First-principles data

CdNa2O2 [#139] | DFT (r2SCAN) | net spin moment: 0.00 Bohr magnetons per atom
PbMgGeO4 [Pnma] | r2SCAN+rVV10 | net spin moment: 0.00 Bohr magnetons per atom
BaIZn [#164] | r2SCAN+rVV10 | net spin moment: 0.00 Bohr magnetons per atom
AgBr6InRb2 [#225] | r2SCAN+rVV10 | net spin moment: 0.00 Bohr magnetons per atom
NRhSr [#131] | r2SCAN+rVV10 | net spin moment: 0.00 Bohr magnetons per atom
In8Pb2Pt [#123] | DFT (r2SCAN) | net spin moment: 0.00 Bohr magnetons per atom
LaThBeSi3 [Imm2] | r2SCAN+rVV10 | net spin moment: 0.00 Bohr magnetons per atom
Rb2LiSc(BO3)2 [P-3m1] | hybrid DFT (HSE06) | net spin moment: 0.00 Bohr magnetons per atom
BiLiSn [#216] | DFT (r2SCAN) | net spin moment: 0.00 Bohr magnetons per atom
Ni3TlSnSe2 [R-3m] | DFT (r2SCAN) (remark: the magnetic order is undecided) | net spin moment: 0.12 Bohr magnetons per atom
Ni3In2Se2 [R-3m] | DFT (r2SCAN) | net spin moment: 0.00 Bohr magnetons per atom
Co2NaP2 [#139] | DFT (r2SCAN) | net spin moment: 0.00 Bohr magnetons per atom
Li3Si2 [I41/amd] | DFT (r2SCAN) | net spin moment: 0.00 Bohr magnetons per atom
Cl4HgLi2 [#121] | r2SCAN+rVV10 | net spin moment: 0.00 Bohr magnetons per atom
BHfO [#164] | r2SCAN+rVV10 | net spin moment: 0.00 Bohr magnetons per atom
Bi2Pd3S2 [#12] | DFT (r2SCAN) | net spin moment: 0.00 Bohr magnetons per atom
Cu4KS3 [#63] | r2SCAN+rVV10 | net spin moment: 0.00 Bohr magnetons per atom
Be4PtRh2 [#139] | r2SCAN+rVV10 | net spin moment: 0.00 Bohr magnetons per atom
Cu4SSe3 [#215] | DFT (r2SCAN) | net spin moment: 0.00 Bohr magnetons per atom
AuLiSe [#67] | r2SCAN+rVV10 | net spin moment: 0.00 Bohr magnetons per atom
CIr7Tc2 [#156] | DFT (r2SCAN) | net spin moment: 0.00 Bohr magnetons per atom
AgMo3Se3 [#74] | r2SCAN+rVV10 | net spin moment: 0.00 Bohr magnetons per atom
HfPdSb [#62] | DFT (r2SCAN) | net spin moment: 0.00 Bohr magnetons per atom
FeNiP4 [Pc] | DFT (r2SCAN) | net spin moment: 0.00 Bohr magnetons per atom
B2NbV [#38] | DFT (r2SCAN) | net spin moment: 0.00 Bohr magnetons per atom
Au2Ca [#191] | r2SCAN+rVV10 | net spin moment: 0.00 Bohr magnetons per atom
MoSeS [R3m] | HSE06+D3 | net spin moment: 0.00 Bohr magnetons per atom
CuN3Sr3Zn [#107] | DFT (r2SCAN) | net spin moment: 0.00 Bohr magnetons per atom
Ag2Te2Tl [#139] | DFT (r2SCAN) | net spin moment: 0.00 Bohr magnetons per atom
BrFRb [#139] | DFT (r2SCAN) | net spin moment: 0.00 Bohr magnetons per atom
Li2Se2Zn [#156] | DFT (r2SCAN) | net spin moment: 0.00 Bohr magnetons per atom
AlBaH5 [#33] | DFT (r2SCAN) | net spin moment: 0.00 Bohr magnetons per atom